Calculated properties

AuKS2 (P4/mbm, #127)
functional: DFT-r2SCAN
hole mass (harmonic mean over directions): 2.178 m_e

Cu2InAlO4 (P2/m)
functional: DFT-PBEsol
hole mass (harmonic mean over directions): 1.146 m_e
shear modulus (Hill average): 54.72 GPa
Young's modulus (Hill average): 146.9 GPa
Poisson's ratio (Hill average): 0.342
longitudinal speed of sound in a polycrystal: 6.231 km/s

Mg3BaO4 (Cmmm, #65)
functional: TM
remark: doubtful
hole mass (harmonic mean over directions): 1.074 m_e

Fr2Rb3KH6 (Cm)
functional: MGGAC
hole mass (harmonic mean over directions): 0.940 m_e

Al3InO6 (R-3, #148)
functional: DFT-PBEsol
hole mass (harmonic mean over directions): 1.963 m_e
shear modulus (Hill average): 106.7 GPa
Young's modulus (Hill average): 267.8 GPa
elastic constant C11: 403.1 GPa
elastic constant C12: 134.9 GPa

barium aluminum tantalate (P4/mmm, #123)
functional: MS-PBEl
remark: doubtful
hole mass (harmonic mean over directions): 1.424 m_e

Sb4SSeTe4 (Pm, #6)
functional: DFT (LDA)
remark: doubtful: the gap is so narrow that the bands may be inverted
hole mass (harmonic mean over directions): 0.144 m_e

TlSeO3F (P21/m, #11)
functional: DFT-r2SCAN
hole mass (harmonic mean over directions): 1.464 m_e
highest zone-centre vibration of the computed cell: 825.6 cm⁻¹